Computed values

amorphous SiO2 with 1.4 free OH per nm², ligand transfer O* + GeF4 → O-GeF3* + F*, which hands F to a top Si atom (originally bonded to 4 O), 1.45 nm² cell | transition-state theory on r2SCAN+rVV10 (remark: not checked against measurements; a higher saddle may lie on the way; one patch of a glass that a learned potential made; the saddle covers only a later part of the step; the site is in a strained three-membered ring; the surface is metastable, as it has a lower form) | log10 of the reaction rate per free site (s⁻¹) from the gas at 1 Torr and 150 °C 1.9 | log10 of the reaction rate per free site (s⁻¹) from the gas at 1 Torr and 250 °C 1.7 | log10 of the reaction rate per free site (s⁻¹) from the gas at 1 Torr and 350 °C 1.5 | log10 of the kinetic constant in s⁻¹ for the adsorbed molecule passing over the barrier at 150 °C 6.4 | log10 of the kinetic constant in s⁻¹ for the adsorbed molecule passing over the barrier at 250 °C 7.5 | log10 of the kinetic constant in s⁻¹ for the adsorbed molecule passing over the barrier at 350 °C 8.3